DFT results

r²SCAN predicts that tetragonal CaPtAl₆ (No. 123) has a computed band gap of 0.00 eV.
HSE06 gives calcium-ferrite-type CaGa₂O₄ (No. 62) a computed band gap of 5.04 eV.
HSE06 predicts that orthorhombic yttrium orthochromite has a computed band gap of 4.43 eV.
HSE06 gives beta-distrontium silicate (No. 14) a computed band gap of 6.31 eV.
TASK predicts that tetragonal Ag₂Cu₂TiS₄ (No. 121) has a computed band gap of 1.64 eV.
r2SCAN+rVV10 gives rhombohedral ScSbSe₃ (No. 160) a computed band gap of 1.09 eV.
HSE06 gives cubic C₅N₄ (No. 217) a computed band gap of 8.15 eV.
HSE06 gives tetragonal Na₂BaGeTe₄ (No. 121) a computed band gap of 0.84 eV.